First-principles data

- trigonal InSiTe$_{3}$(0001)/tetragonal Ba$_{2}$OTe(001): r²SCAN+rVV10 with HSE06 band edges E$_{v}$(film) - E$_{v}$(substrate) -0.410 eV, E$_{c}$(film) - E$_{c}$(substrate) -1.95 eV
- Ta$_{3}$Cu/a-ZrO$_{2}$: r²SCAN (remark: a learned potential made the glass; this method failed a lab check: effective work function on HfO₂) WF_eff 4.03 eV